First-principles data

Within rev-vdW-DF2, adsorbed SOCl$_{2}$ on bare Cu(111) (coverage 1.14 per nm², reacted: split into SO (on Cu) and 2 × Cl (on Cu), 2 S-Cl bonds opened) is found to have a min. d(S–Cu), adsorbate S to surface Cu of 2.25 Å.